DFT results

dehydrated a-SiO2 (strained, exposed Si sites, 1.4 free OH nm⁻²), surface O atom (bonded to Si, and to In of the adsorbate; 0.8 Å below the adsorbate-free surface's top heavy atom) beside reacted InMe3 (split into C2H6In (on O) and CH3 (on Si)), coverage 0.69 per nm² | r2SCAN ΔSCF on r2SCAN+rVV10 geometries (remark: its lab check passed, but had no case like this; one small patch, and a learned potential made the glass; the surface is metastable, as it has a lower form; other products may be lower) | E_B(O 1s) (adsorbate-free surface E_vac = 0, calibrated to one experimental line): 536.05 eV | O 1s core-level shift with respect to the substrate line: -2.12 eV | initial-state term of ΔE_B(O 1s) relative to the substrate line: -1.47 eV | final-state contribution to the O 1s core-level shift relative to the substrate peak: -0.65 eV